With DFT (PBEsol), we obtain for Ca3SeTe2 in No. 187 a min. optical phonon freq. at Γ (imag. as negative) of 59.95 cm^-1. With PET-OMat-S (machine-learned potential), we obtain for TiSi3O8 in No. 65 a min. optical phonon freq. at Γ (imag. as negative) of 123.3 cm^-1. Calculations on a 2D sheet of NbSe2 with GFN1-xTB (tight binding) yield a min. optical phonon freq. at Γ (imag. as negative) of 111.5 cm^-1. Calculations on InGaSe2 in No. 186 with optB88-vdW yield a min. optical phonon freq. at Γ (imag. as negative) of -31.41 cm^-1. Calculations on zinc blende GaN in No. 216 (under uniaxial strain of +2.4% in the [001] direction, other dimensions fixed) with PET-OMAD-S (machine-learned potential) yield a min. optical phonon freq. at Γ (imag. as negative) of 508.7 cm^-1. Calculations on WNb in No. 65 with PET-MAD-S 1.6 (machine-learned potential) yield a min. optical phonon freq. at Γ (imag. as negative) of 145.8 cm^-1. Calculations on SnGeO4 in No. 65 with PET-MAD-S 1.6+D3(BJ) (machine-learned potential) yield a min. optical phonon freq. at Γ (imag. as negative) of 132.3 cm^-1. Calculations on Sr2CoAg in No. 123 with PET-OMat-S (machine-learned potential) yield a min. optical phonon freq. at Γ (imag. as negative) of 62.80 cm^-1.